Computed values

AM05 gives MnFe (space group P-6m2) a density of states N(E) averaged over approximately E_F ± 0.4 eV of 1.186 states/eV per atom.